Simulation summary

CoInCrS3 in P21/m was studied in r2SCAN meta-GGA, where its √⟨u²⟩ per Cartesian component for Co at 298 K equals 0.101 Å, its √⟨u²⟩ per Cartesian component for In at 298 K equals 0.226 Å, its √⟨u²⟩ per Cartesian component for Cr at 298 K equals 0.092 Å and its √⟨u²⟩ per Cartesian component for S at 298 K equals 0.100 Å.